{"compound": "P substituting for Co at the coincidence interface of Si-terminated CoSi2(111) with two sheets of graphene", "system": "area per solute 1.10 nm², commensurate at 3:7 surface cells, twist angle of 10.9°, in-plane strains of 0.1% and 0.1% in the graphene", "method": "RPBE+D4", "remark": "not checked against measurements; an idealized interface, with no sites tried inside the graphene", "segregation energy at the most stable site, relative to a substitutional site in bulk CoSi2 (negative = favorable segregation) [eV]": -1.43}